crystal	space group	theory	result
Zn2Cu3O5	P2/m	DFT (r2SCAN)	volume per atom 11.2 A^3/atom
TiZr2N4	P21/m	DFT (r2SCAN)	heat of formation -1.73 eV/atom